First-principles data

formula; system; functional; remark; result
amorphous In-Ga oxide (In:Ga = 3:1); "In atom (neighbours O at 2.10, 2.13, 2.21, 2.24, 2.26 and 2.28 Å; nearest metal In at 3.12 Å), defect-free, quenched sample 5"; DFT (r2SCAN); "not checked against measurements; a learned potential made the glass"; initial-state In 1s core-level shift (CLS) from the mean In binding energy in the defect-free film 0.04 eV
In-Ga-Zn oxide (amorphous, 5:1:3 metal atomic ratio); "In atom (bonded to 6 O; 3.98 Å from the defect) at interstitial H (charge -1; as H on metal; nearest metals Zn at 1.7 Å, In at 1.9 Å, In at 2.7 Å, In at 3.3 Å and Ga at 3.3 Å)"; DFT (r2SCAN); "not checked against measurements; a learned potential made the glass; usually not the lowest form at this charge; without the cell's charged background, about 0.2 eV higher per unit of positive charge; with the core hole its sign may differ"; "initial-state In 1s core-level shift (CLS) from the mean In binding energy in the defect-free film -0.38 eV; initial-state In 1s core-level shift (CLS) from the same atom's binding energy in the pristine structure -0.13 eV"
In-Ga-Zn oxide (amorphous, 3:2:1 metal atomic ratio); "In atom (bonded to 4 O; 3.99 Å from the defect) at interstitial H (charge +1; as a hydroxyl; nearest metals Ga at 2.5 Å, In at 2.7 Å, Zn at 2.8 Å, Ga at 3.1 Å and In at 3.1 Å)"; DFT (r2SCAN); "not checked against measurements; a learned potential made the glass; includes a lasting rearrangement of the glass; without the cell's charged background, about 0.2 eV higher per unit of positive charge; with the core hole its sign may differ"; "initial-state In 1s core-level shift (CLS) from the mean In binding energy in the defect-free film 0.18 eV; initial-state In 1s core-level shift (CLS) from the same atom's binding energy in the pristine structure 0.03 eV"
In-Ga-Zn oxide (amorphous, 5:1:6 metal atomic ratio); "In atom (bonded to 6 O; 3.82 Å from the defect) at interstitial H (charge -1; as H on metal; nearest metals Zn at 1.6 Å, In at 2.0 Å, In at 3.3 Å, In at 3.3 Å and Zn at 3.4 Å)"; DFT (r2SCAN); "not checked against measurements; a learned potential made the glass; usually not the lowest form at this charge; without the cell's charged background, about 0.2 eV higher per unit of positive charge; with the core hole its sign may differ"; "initial-state In 1s core-level shift (CLS) from the mean In binding energy in the defect-free film 0.01 eV; initial-state In 1s core-level shift (CLS) from the same atom's binding energy in the pristine structure 0.11 eV"
In-Ga-Zn oxide (amorphous, 10:1:1 metal atomic ratio); "In atom (bonded to 6 O; 3.81 Å from the defect) at an O vacancy (charge +2; the missing O was bonded to 2 In and 1 Zn; nearest metals Zn at 1.9 Å, In at 2.2 Å, In at 2.3 Å, In at 3.2 Å and In at 3.5 Å)"; DFT (r2SCAN); "not checked against measurements; a learned potential made the glass; without the cell's charged background, about 0.2 eV higher per unit of positive charge; with the core hole its sign may differ"; "initial-state In 1s core-level shift (CLS) from the mean In binding energy in the defect-free film -0.11 eV; initial-state In 1s core-level shift (CLS) from the same atom's binding energy in the pristine structure 0.28 eV"
amorphous InZnO_x (In/Zn = 2/1); "In atom (bonded to 5 O; 3.42 Å from the defect) at an O vacancy (charge +2; the missing O was bonded to 3 In; nearest metals In at 2.0 Å, In at 2.5 Å, In at 3.4 Å, In at 3.5 Å and In at 3.7 Å)"; DFT (r2SCAN); "not checked against measurements; a learned potential made the glass; without the cell's charged background, about 0.2 eV higher per unit of positive charge; with the core hole its sign may differ"; "initial-state In 1s core-level shift (CLS) from the mean In binding energy in the defect-free film -0.19 eV; initial-state In 1s core-level shift (CLS) from the same atom's binding energy in the pristine structure -0.08 eV"
amorphous InZnO_x (In/Zn = 5/1); "In atom (bonded to 6 O; 2.62 Å from the defect) at an O vacancy holding two H (charge +2; as one H on metal and a hydroxyl; the missing O was bonded to 3 In; nearest metals In at 2.0 Å, In at 2.1 Å, In at 2.3 Å, Zn at 3.4 Å and In at 3.6 Å)"; DFT (r2SCAN); "not checked against measurements; a learned potential made the glass; without the cell's charged background, about 0.2 eV higher per unit of positive charge; with the core hole its sign may differ"; "initial-state In 1s core-level shift (CLS) from the mean In binding energy in the defect-free film -0.28 eV; initial-state In 1s core-level shift (CLS) from the same atom's binding energy in the pristine structure 0.41 eV"
In-Ga-Zn oxide (amorphous, 2:1:2 metal atomic ratio); "In atom (bonded to 6 O; 3.04 Å from the defect) at interstitial H (charge +1; as a hydroxyl; nearest metals Zn at 2.4 Å, Zn at 2.5 Å, Zn at 2.5 Å, In at 2.6 Å and In at 3.0 Å)"; DFT (r2SCAN); "not checked against measurements; a learned potential made the glass; includes a lasting rearrangement of the glass; without the cell's charged background, about 0.2 eV higher per unit of positive charge; with the core hole its sign may differ"; "initial-state In 1s core-level shift (CLS) from the mean In binding energy in the defect-free film -0.19 eV; initial-state In 1s core-level shift (CLS) from the same atom's binding energy in the pristine structure 0.36 eV"
amorphous InGaO_x (In/Ga = 1/1); "In atom (bonded to 6 O; 3.40 Å from the defect) at an O vacancy holding two H (charge +2; as one H on metal and a hydroxyl; the missing O was bonded to 3 Ga; nearest metals Ga at 1.9 Å, Ga at 2.0 Å, Ga at 2.4 Å, In at 3.3 Å and Ga at 3.3 Å)"; DFT (r2SCAN); "not checked against measurements; a learned potential made the glass; without the cell's charged background, about 0.2 eV higher per unit of positive charge; with the core hole its sign may differ"; "initial-state In 1s core-level shift (CLS) from the mean In binding energy in the defect-free film -0.10 eV; initial-state In 1s core-level shift (CLS) from the same atom's binding energy in the pristine structure 0.08 eV"
amorphous In-Ga-Zn oxide (In:Ga:Zn = 3:1:2); "In atom (bonded to 6 O; 3.48 Å from the defect) at interstitial H (charge +1; as a hydroxyl; nearest metals Zn at 2.5 Å, In at 2.5 Å, In at 2.8 Å, In at 2.9 Å and Ga at 2.9 Å)"; DFT (r2SCAN); "not checked against measurements; a learned potential made the glass; without the cell's charged background, about 0.2 eV higher per unit of positive charge; with the core hole its sign may differ"; "initial-state In 1s core-level shift (CLS) from the mean In binding energy in the defect-free film 0.09 eV; initial-state In 1s core-level shift (CLS) from the same atom's binding energy in the pristine structure -0.01 eV"
In-Ga-Zn oxide (amorphous, 2:1:3 metal atomic ratio); "In atom (bonded to 6 O; to 5 O without the defect; 2.67 Å from the defect) at interstitial H (charge +1; as a hydroxyl; nearest metals Zn at 2.4 Å, In at 2.5 Å, Zn at 2.7 Å, In at 2.7 Å and Ga at 3.0 Å)"; DFT (r2SCAN); "not checked against measurements; a learned potential made the glass; includes a lasting rearrangement of the glass; without the cell's charged background, about 0.2 eV higher per unit of positive charge; with the core hole its sign may differ"; "initial-state In 1s core-level shift (CLS) from the mean In binding energy in the defect-free film 0.28 eV; initial-state In 1s core-level shift (CLS) from the same atom's binding energy in the pristine structure 0.17 eV"
In-Ga-Zn oxide (amorphous, 4:1:1 metal atomic ratio); "In atom (bonded to 5 O; 3.58 Å from the defect) at interstitial H (charge -1; as a hydroxyl; nearest metals Ga at 2.5 Å, Ga at 2.5 Å, In at 2.6 Å, In at 2.7 Å and In at 2.8 Å)"; DFT (r2SCAN); "not checked against measurements; a learned potential made the glass; the structure isn't a minimum in HSE06; metals trap two of the electrons, and in HSE06 such forms are almost never as stable as charge +1; without the cell's charged background, about 0.2 eV higher per unit of positive charge; with the core hole its sign may differ"; "initial-state In 1s core-level shift (CLS) from the mean In binding energy in the defect-free film 0.10 eV; initial-state In 1s core-level shift (CLS) from the same atom's binding energy in the pristine structure 0.11 eV"
In-Ga-Zn oxide (amorphous, 2:1:1 metal atomic ratio); "In atom (bonded to 4 O and 1 H; to 6 O without the defect; 1.86 Å from the defect) at an O vacancy holding one H (charge -1; as H on metal; the missing O was bonded to 3 In and 1 Zn; nearest metals Zn at 1.7 Å, In at 1.9 Å, In at 2.0 Å, In at 2.4 Å and Ga at 3.7 Å)"; DFT (r2SCAN); "not checked against measurements; a learned potential made the glass; it may ionize in a larger cell; metals trap two of the electrons, and in HSE06 such forms are almost never as stable as charge +1; without the cell's charged background, about 0.2 eV higher per unit of positive charge; with the core hole its sign may differ"; "initial-state In 1s core-level shift (CLS) from the mean In binding energy in the defect-free film 0.05 eV; initial-state In 1s core-level shift (CLS) from the same atom's binding energy in the pristine structure 0.09 eV"
amorphous InGaO_x (In/Ga = 2/1); "In atom (bonded to 6 O; 3.55 Å from the defect) at interstitial H (charge -1; as H on metal; nearest metals Ga at 1.6 Å, In at 2.3 Å, In at 2.9 Å, In at 3.5 Å and In at 3.6 Å)"; DFT (r2SCAN); "not checked against measurements; a learned potential made the glass; usually not the lowest form at this charge; includes a lasting rearrangement of the glass; without the cell's charged background, about 0.2 eV higher per unit of positive charge; with the core hole its sign may differ"; "initial-state In 1s core-level shift (CLS) from the mean In binding energy in the defect-free film 0.12 eV; initial-state In 1s core-level shift (CLS) from the same atom's binding energy in the pristine structure 0.08 eV"
In-Ga-Zn oxide (amorphous, 1:4:1 metal atomic ratio); "In atom (bonded to 6 O; 3.80 Å from the defect) at an O vacancy holding one H (charge +1; as H on metal; the missing O was bonded to 1 In, 2 Ga and 1 Zn; nearest metals Ga at 1.8 Å, In at 2.3 Å, Ga at 2.8 Å, Zn at 2.9 Å and Zn at 3.2 Å)"; DFT (r2SCAN); "not checked against measurements; a learned potential made the glass; without the cell's charged background, about 0.2 eV higher per unit of positive charge; with the core hole its sign may differ"; "initial-state In 1s core-level shift (CLS) from the mean In binding energy in the defect-free film -0.03 eV; initial-state In 1s core-level shift (CLS) from the same atom's binding energy in the pristine structure 0.46 eV"